formula	symmetry	case	functional	result
LiCa7Mg16F48	P2	-	r²SCAN0	mean atomic volume 12.7 Å^3/atom
Ni3Ga3Ge2	R3m	(10-17) slab, treated as non-magnetic	r²SCAN	surface energy 1.14 J/m^2
LuZr2TaPbC3	P6_3mc	(0001) slab	r²SCAN	surface energy 1.31 J/m^2
CsHf2Te3Se	R-3m	(0001) surface	r²SCAN+rVV10	surface energy 0.27 J/m^2